[r2SCAN+rVV10] bare Ru(0001), surface Ru atom (bonded to 9 Ru, and to Si of the adsorbate; level with the adsorbate-free surface's top heavy atom; one of 3 alike) beside the adsorbed product of the step SiH2Cl* → SiH2* + Cl* (earlier: SiH2Cl2 dissociates at its bond to Cl), coverage 0.99 per nm² (remark: two H had left the Si atom beforehand, which the equation doesn't show; the product may have lower forms): length of the shortest ruthenium–ruthenium bond = 2.58 Å, longest Ru–Ru bond length = 2.89 Å, bond length between surface Ru and adsorbate Si = 2.34 Å